Q: What does DFT-PBE give for Mn3Ge(111) [Pm-3m] (8.3 Å film)?
A: The net magnetic moment μ is 1.43 μ_B/atom.

Q: What does DFT (r2SCAN) give for a film with its surfaces parallel to the (110) planes of NiPd (about 8 Å thick ({100} on the underlying cubic axes), with Co for the outermost Ni)?
A: The net magnetic moment μ is 0.93 μ_B/atom.

Task: estimate the DFT-PBE result for a film with its surfaces parallel to the (001) planes of NiFe (about 9 Å thick ({110} on the underlying cubic axes), with Ru for the outermost Fe).
Answer: net magnetic moment μ 1.42 μ_B/atom

Task: estimate the DFT-PBEsol result for a film with its surfaces parallel to the (10-10) planes of AgTiGe (about 12 Å thick (on the ordered crystal's own axes)).
Answer: net magnetic moment μ 0.12 μ_B/atom

Q: What does LDA (VWN) give for VRh2Sn [I4/mmm]?
A: The net magnetic moment μ is 0.28 μ_B/atom.

Q: What does revPBE give for fcc nickel(001) (6.9 Å film)?
A: The net magnetic moment μ is 0.68 μ_B/atom.

Task: estimate the DFT-PBE result for the (010) surface of WVO4 [Cmmm] (6.9 Å film).
Answer: net magnetic moment μ 0.38 μ_B/atom

Q: What does DFT-PBE give for Ta3Fe [Fm-3m]?
A: The net magnetic moment μ is 0.08 μ_B/atom.

Task: estimate the DFT (LDA) result for a 2D sheet of MnFeP2Te6 [R3] (2 layers).
Answer: net magnetic moment μ 0.26 μ_B/atom

Task: estimate the DFT (r2SCAN) result for a film with its surfaces parallel to the (110) planes of CoFe (about 10 Å thick, with Pd for the outermost Fe).
Answer: net magnetic moment μ 1.85 μ_B/atom

Task: estimate the LDA (VWN) result for a film with its surfaces parallel to the (10-10) planes of cobalt (about 11 Å thick, with Rh for the outermost Co).
Answer: net magnetic moment μ 1.45 μ_B/atom

Q: What does DFT (r2SCAN) give for HoS [Fm-3m]?
A: The net magnetic moment μ is 1.80 μ_B/atom.